Crystal  Space group  System  Functional  Remark  Result
Mg3Sc4Cu  P4/mmm  -  HSEsol  -  density of electronic states g(E) within roughly 0.4 eV on either side of the Fermi level 0.665 states/eV per atom
L12 TiPt$_3$  Pm$\bar{3}$m, #221  In substitutional on Ti, 1 in 8  rMS-RPBEl  -  density of electronic states g(E) within roughly 0.4 eV on either side of the Fermi level 0.455 states/eV per atom
Co2AuSn4  R-3m  Ni substituting for Co, 1 in 8  DFT-PBEsol  -  density of electronic states g(E) within roughly 0.4 eV on either side of the Fermi level 0.539 states/eV per atom
MgPd$_3$In$_3$  R$\bar{3}$m, #166  neutral vacancy on the Pd sublattice, 28-atom cell  DFT-PBEsol  -  density of electronic states g(E) within roughly 0.4 eV on either side of the Fermi level 0.394 states/eV per atom
orthorhombic platinum silicide  Pnma, #62  Cu substitutional on Pt, 12.5% Cu  DFT-r2SCAN  -  density of electronic states g(E) within roughly 0.4 eV on either side of the Fermi level 0.247 states/eV per atom
Ta$_4$ReWMn$_2$  Pmm2, #25  -  AM05  -  density of electronic states g(E) within roughly 0.4 eV on either side of the Fermi level 0.494 states/eV per atom
Co$_3$NiCu$_2$  Pm, #6  -  r²SCAN+rVV10  -  density of electronic states g(E) within roughly 0.4 eV on either side of the Fermi level 0.816 states/eV per atom; spin polarization near E$_F$ -66.42 %; highest spin magnetic moment among all atomic sites 2.002 Bohr magnetons
Ti4Ru5Al  P4/mmm  Hf substituting for Ti (14-fold site), 5% Hf  DFT-r2SCAN  -  density of electronic states g(E) within roughly 0.4 eV on either side of the Fermi level 0.258 states/eV per atom
TiMo$_2$  Fd$\bar{3}$m, #227  -  HSEsol  -  density of electronic states g(E) within roughly 0.4 eV on either side of the Fermi level 0.424 states/eV per atom
Ba2Ag4Ga3Al  C222  neutral Al-on-Ag antisite (site 1 of 3), 30-atom cell  vdW-DF3-opt2  -  density of electronic states g(E) within roughly 0.4 eV on either side of the Fermi level 0.571 states/eV per atom
Zr$_2$Ta$_2$WC$_5$  C2/m, #12  neutral H in an interstitial position, 30-atom cell  DFT-r2SCAN  -  density of electronic states g(E) within roughly 0.4 eV on either side of the Fermi level 0.250 states/eV per atom
RhNiAl$_2$  P4/mmm, #123  -  TASK  -  density of electronic states g(E) within roughly 0.4 eV on either side of the Fermi level 0.440 states/eV per atom
Pd6Ag2B  Fm-3m  neutral Ag vacancy, 36-atom cell  DFT-r2SCAN  doubtful  density of electronic states g(E) within roughly 0.4 eV on either side of the Fermi level 0.546 states/eV per atom
AuCu$_2$Zn  P4/mmm, #123  In substitutional on Zn, 1 in 8  DFT-HSE06  -  density of electronic states g(E) within roughly 0.4 eV on either side of the Fermi level 0.243 states/eV per atom
InAuAs2  P-1  -  DFT-PBEsol  -  density of electronic states g(E) within roughly 0.4 eV on either side of the Fermi level 0.244 states/eV per atom
Cr$_3$WMo$_2$C$_6$  P3m1, #156  neutral vacancy on the Mo sublattice (site 1 of 2), 48-atom cell  DFT-PBEsol  -  density of electronic states g(E) within roughly 0.4 eV on either side of the Fermi level 0.328 states/eV per atom